Computed values

gaseous SiMeI2, name: diiodo(methyl)silicon; G0W0@ωB97X-D3(BJ)//ωB97X-D3(BJ) (remark: not checked against measurements); binding energy of occupied level 1 (counted from the highest, with levels of like energy grouped): 8.2 eV; binding energy of occupied level 2 (counted from the highest, with levels of like energy grouped): 9.6 eV; binding energy of occupied level 3 (counted from the highest, with levels of like energy grouped): 9.9 eV; binding energy of occupied level 4 (counted from the highest, with levels of like energy grouped): 10.1 eV; binding energy of occupied level 5 (counted from the highest, with levels of like energy grouped): 10.1 eV; binding energy of occupied level 6 (counted from the highest, with levels of like energy grouped): 10.5 eV
gaseous TaCl2(OEt), name: dichloro(ethoxo)tantalum; G0W0@ωB97X-D3(BJ)//ωB97X-D3(BJ) (remark: not checked against measurements; spin-contaminated); binding energy of occupied level 1 (counted from the highest, with levels of like energy grouped): 6.7 eV; binding energy of occupied level 2 (counted from the highest, with levels of like energy grouped): 11.8 eV; binding energy of occupied level 3 (counted from the highest, with levels of like energy grouped): 12.0 eV; binding energy of occupied level 4 (counted from the highest, with levels of like energy grouped): 12.3 eV; binding energy of occupied level 5 (counted from the highest, with levels of like energy grouped): 12.4 eV; binding energy of occupied level 6 (counted from the highest, with levels of like energy grouped): 13.4 eV
gaseous TiMeF2, name: difluoro(methyl)titanium; G0W0@ωB97X-D3(BJ)//ωB97X-D3(BJ) (remark: not checked against measurements); binding energy of occupied level 1 (counted from the highest, with levels of like energy grouped): 8.9 eV; binding energy of occupied level 2 (counted from the highest, with levels of like energy grouped): 10.5 eV; binding energy of occupied level 3 (counted from the highest, with levels of like energy grouped): 10.6 eV; binding energy of occupied level 4 (counted from the highest, with levels of like energy grouped): 14.2 eV; binding energy of occupied level 5 (counted from the highest, with levels of like energy grouped): 14.2 eV; binding energy of occupied level 6 (counted from the highest, with levels of like energy grouped): 14.7 eV
gaseous AlMe2(NCO), name: (isocyanato)dimethylaluminium; G0W0@ωB97X-D3(BJ)//ωB97X-D3(BJ); binding energy of occupied level 1 (counted from the highest, with levels of like energy grouped): 10.3 eV